{"formula": "a-SiO₂ with 4.1 OH/nm²", "case": "etch step (*O)3Si(OH) + HF(g) → (*O)3SiF + H2O(g) (HF replacing OH), 1.45 nm² cell, Si site starting with 1.59, 1.61, 1.64 and 1.65 Å bonds to O", "xc": "ωB97M-V//r2SCAN+rVV10 with a CCSD(T) cluster correction", "remark": "r2SCAN+rVV10 missed its lab check on barriers; a lower path may exist; one patch of a glass that a learned potential made; one site of one small amorphous model; the surface is metastable, as it has a lower form", "ΔE‡ relative to the adsorbed state [eV]": 1.63, "transition state energy with respect to the separated reactants [eV]": 1.03, "reverse activation energy from the adsorbed products [eV]": 1.85}
{"formula": "otherwise clean Si(001)-2×1 with an in-plane strain of +1.5%", "case": "reaction H* + H* → H2(g) (recombinative desorption) at neighbouring atoms of two dimers in one row (Si-H and Si-H), 2.44 nm² supercell", "xc": "HSE06-D3(BJ)//r2SCAN+rVV10", "remark": "r2SCAN+rVV10 missed its lab check on barriers; a bare dimer is flat rather than buckled in some state; on this stretched face a flat dimer may be lower", "activation energy [eV]": 2.24, "reverse activation energy from the adsorbed products [eV]": 0.18}
{"formula": "chlorine-passivated (2×1) reconstruction of the silicon (001) surface, outside the reaction site", "case": "reaction C2H2(g) → C2H2* (addition to dangling bonds; one C atom bonds to each site) at the two atoms of one dimer (bare Ge and bare Ge), 2.36 nm² supercell", "xc": "ωB97M-V//r2SCAN+rVV10", "remark": "r2SCAN+rVV10 missed its lab check on barriers", "transition-state energy relative to the adsorbed state [eV]": 0.45, "E_TS relative to separated reactants [eV]": -0.36, "reverse activation barrier E_a(rev) [eV]": 1.87}